Calculated properties

revPBE gives Fe2Ni5 [C2/m] (+1.5% biaxial strain in the (001) plane) a net magnetic moment μ of 1.20 μB/atom.

GGA-PBE gives Mn2Cu3Ni3 [P-4m2, tetragonal] a net magnetic moment μ of 1.15 μB/atom.